DFT results

[DFT (PBEsol)] Mg₂Ir₅NiB₂ (P4/mbm): density of electronic states g(E) within roughly 0.4 eV on either side of the Fermi level = 0.617 states/eV per atom
[revTPSS] RuRhAl₂ (P4/mmm), neutral Ru vacancy, 32-atom supercell: density of electronic states g(E) within roughly 0.4 eV on either side of the Fermi level = 0.367 states/eV per atom
[DFT (PBEsol)] NiAl₂ (P3̄m1), neutral Ni vacancy, 27-atom supercell: density of electronic states g(E) within roughly 0.4 eV on either side of the Fermi level = 0.463 states/eV per atom
[DFT (PBEsol)] MnVO₃ (R3c) (remark: doubtful: two programs disagree under PBEsol): density of electronic states g(E) within roughly 0.4 eV on either side of the Fermi level = 0.702 states/eV per atom
[DFT (PBEsol)] TiNiSi₄ (P4/mmm), Ni-site Co, 1-in-4 replacement: density of electronic states g(E) within roughly 0.4 eV on either side of the Fermi level = 0.353 states/eV per atom
[DFT (PBE)] MnTiP₂ (P3̄m1): density of electronic states g(E) within roughly 0.4 eV on either side of the Fermi level = 0.716 states/eV per atom, spin polarization near the Fermi level = -13.93 %, maximum atom-resolved spin moment = 2.245 μB
[DFT (r2SCAN)] GeSiCSn (P3m1), -3% biaxial strain in the (0001) plane, indexed on the ordered cell: density of electronic states g(E) within roughly 0.4 eV on either side of the Fermi level = 0.086 states/eV per atom
[MS2] WMoGeSi3 (P4mm), Nb substituting for Mo, 1 in 4: density of electronic states g(E) within roughly 0.4 eV on either side of the Fermi level = 0.189 states/eV per atom
[PBEsol+SOC] Nb₃As (Pm3̄n): density of electronic states g(E) within roughly 0.4 eV on either side of the Fermi level = 0.725 states/eV per atom
[SCAN] TaNb2N3 (Amm2): density of electronic states g(E) within roughly 0.4 eV on either side of the Fermi level = 0.112 states/eV per atom
[PBE+D2] NbMoSSe3 (P3m1) (remark: doubtful): density of electronic states g(E) within roughly 0.4 eV on either side of the Fermi level = 0.412 states/eV per atom
[DFT (LDA)] MgFeB4 (P6/mmm), In substituting for Mg, 1 in 4: density of electronic states g(E) within roughly 0.4 eV on either side of the Fermi level = 0.512 states/eV per atom, spin polarization near the Fermi level = -21.53 %, net spin magnetization integrated over the cell = 9.202 μB, maximum atom-resolved spin moment = 2.018 μB
[MS2] Ag (Fm-3m) (remark: doubtful): density of electronic states g(E) within roughly 0.4 eV on either side of the Fermi level = 0.261 states/eV per atom
[DFT (r2SCAN)] Li₄MgHg₂Ge (R3m): density of electronic states g(E) within roughly 0.4 eV on either side of the Fermi level = 0.230 states/eV per atom
[rev-vdW-DF2] TiMoS₂Te₂ (P3m1), neutral Ti vacancy, 24-atom supercell: density of electronic states g(E) within roughly 0.4 eV on either side of the Fermi level = 0.263 states/eV per atom
[DFT (r2SCAN)] Li3TlTe3 (Pm-3m), neutral Te vacancy, 28-atom cell (remark: doubtful): density of electronic states g(E) within roughly 0.4 eV on either side of the Fermi level = 0.168 states/eV per atom
[DFT (PBEsol)] TaSi₃C₄ (P3m1): density of electronic states g(E) within roughly 0.4 eV on either side of the Fermi level = 0.229 states/eV per atom
[DFT (PBE)] FeNbO₄ (Cmmm), O-site N (next to 2 Fe and 1 Nb), biaxial ε_∥ = +2% on (001) ≡ {001}_tet, doping level 1/16 (remark: not the ground state): density of electronic states g(E) within roughly 0.4 eV on either side of the Fermi level = 0.312 states/eV per atom, spin polarization near the Fermi level = -47.61 %, net spin magnetization integrated over the cell = 17 μB, maximum atom-resolved spin moment = 3.928 μB
[optB88-vdW] Hf₃C₂N (I4/mmm), neutral antisite C on the N sublattice, 30-atom supercell: density of electronic states g(E) within roughly 0.4 eV on either side of the Fermi level = 0.181 states/eV per atom
[DFT (PBEsol)] CaCu₅ (P6/mmm), neutral Cu vacancy (8-fold site), 36-atom supercell: density of electronic states g(E) within roughly 0.4 eV on either side of the Fermi level = 0.405 states/eV per atom
[DFT (r2SCAN)] Hf₂CN (Pm), Hf-site vanadium (site 1 of 6), dopant: V, 16.7%: density of electronic states g(E) within roughly 0.4 eV on either side of the Fermi level = 0.301 states/eV per atom
[DFT (LDA)] GaAlNP (Pm), N-site O (next to 3 Al and 1 Ga), 1-in-8 replacement: density of electronic states g(E) within roughly 0.4 eV on either side of the Fermi level = 0.092 states/eV per atom
[DFT (r2SCAN)] PdAu4Cu3Sn4 (C2/m), neutral Pd-on-Cu antisite (site 1 of 3), 36-atom cell: density of electronic states g(E) within roughly 0.4 eV on either side of the Fermi level = 0.333 states/eV per atom
[DFT (PBE)] LaRuSi (P4/nmm), Si-site Sb, 1-in-8 replacement: density of electronic states g(E) within roughly 0.4 eV on either side of the Fermi level = 0.690 states/eV per atom
[DFT (PBEsol)] PtNiSi2 (Pmn21): density of electronic states g(E) within roughly 0.4 eV on either side of the Fermi level = 0.295 states/eV per atom
[DFT (r2SCAN)] Ta₃Hf₄TiSi₈ (Pmm2): density of electronic states g(E) within roughly 0.4 eV on either side of the Fermi level = 0.478 states/eV per atom
[optB88-vdW] SnPtSe₄ (P2/m): density of electronic states g(E) within roughly 0.4 eV on either side of the Fermi level = 0.137 states/eV per atom
[DFT (PBEsol)] Sc3Al (P63/mmc): density of electronic states g(E) within roughly 0.4 eV on either side of the Fermi level = 1.304 states/eV per atom
[DFT (PBE)] HfTiSi₂ (R3̄m), Ti-site Nb, 1-in-8 replacement: density of electronic states g(E) within roughly 0.4 eV on either side of the Fermi level = 0.296 states/eV per atom
[DFT (PBEsol)] TiWN (P3m1): density of electronic states g(E) within roughly 0.4 eV on either side of the Fermi level = 0.422 states/eV per atom
[DFT (PBEsol)] CoNiSi₄ (I4₁/amd): density of electronic states g(E) within roughly 0.4 eV on either side of the Fermi level = 0.190 states/eV per atom
[AM05] WGeSi (I4mm): density of electronic states g(E) within roughly 0.4 eV on either side of the Fermi level = 0.188 states/eV per atom